{"formula": "(10-10)-oriented Fe2Si surface", "sg": "P-3m1, No. 164", "case": "13.6 Å thick layer", "xc": "DFT-PBE", "WF [eV]": 4.6}